DFT results

Formula  Space group  Case  Theory  Remark  Result
Ti4ZnN2  Cmcm  (130) surface  DFT (r2SCAN)  on (130), with the saddle 0.56 eV below the gas  NH3 dissociation barrier starting from the gas-phase molecule at the r2SCAN level 0.00 eV
tetragonal Y3MgRu2  P4/mmm  -  DFT (r2SCAN)  -  net magnetic moment μ 0.00 μB/atom
rhombohedral Mn3WSe6  R3  -  DFT (r2SCAN)  -  shear modulus of elasticity 26 GPa; modulus of elasticity 67 GPa
monoclinic Ti3Ta2C4  C2/m  -  DFT (r2SCAN)  -  γ (most stable face and termination) 2.01 J m-2; work function Φ for the most stable facet and termination 4.01 eV
cubic NaBa4B3N6  Im-3m  -  DFT (r2SCAN)  -  ΔH_f -1.19 eV per atom
Sr2NbO4  I4/mmm  -  r²SCAN, for its lowest face  -  surface energy 0.87 J m-2
tetragonal AgAl3As2Se2  P-4m2  (001) slab  the study of adsorption in HSE06 (starting from r²SCAN+rVV10's structures)  -  ΔE_S* (HSE06) 1.08 eV
hexagonal IrB  P-6m2  (20-21) slab  DFT (r2SCAN)  -  surface energy 2.06 J m-2
triclinic Zr7Ta9C16  P-1  -  DFT (r2SCAN)  -  density 10.76 g/cc; atomization energy per atom 8.16 eV per atom; N(E_F) 0.27 per eV per atom
tetragonal Fe2BeSi  I4/mmm  (112) slab  DFT (r2SCAN)  -  surface energy 2.11 J m-2
monoclinic Mg16Ti7GeO32  C2  -  r²SCANh  -  net magnetic moment μ 0.00 μB/atom
Ba7PbBi2O2  I4/mmm  -  DFT (r2SCAN)  -  density 6.27 g/cc; atomization energy per atom 3.93 eV per atom; N(E_F) 0.005 per eV per atom